Computed values

A nitrogen–nitrogen defect pair (N_O–N_O) in bixbyite indium oxide [Ia-3] (charge +1, spin 1/2, about C2 symmetry, nucleus: In with 5 O at 2.17 to 2.20 Å and 1 N at 2.28 Å, 2.28 Å from the atom with the most spin, mean of 2 alike) was studied in HSE06 (remark: rough, as it's sensitive to the k-mesh; the isotropic part lacks core polarization), where its principal ¹¹⁵In hyperfine coupling constant of smallest magnitude equals -25.5 MHz, its ¹¹⁵In A-tensor principal component (middle in magnitude) equals -38.9 MHz and its A(¹¹⁵In) principal value (largest in magnitude) equals -40.7 MHz.

Within HSE06, manganese at the gallium position in IGZO (InGaZnO₄) [P2/m] (Ga and Zn ordered in rows, charge +1, spin 3/2, about Cs symmetry, nucleus: In with 6 O at 2.13 to 2.26 Å, 3.62 Å from the atom with the most spin, mean of 2 alike) (remark: the isotropic part lacks core polarization) is found to have a principal ¹¹⁵In hyperfine coupling constant of smallest magnitude of 8.22 MHz, a ¹¹⁵In A-tensor principal component (middle in magnitude) of 8.30 MHz and an A(¹¹⁵In) principal value (largest in magnitude) of 11.0 MHz.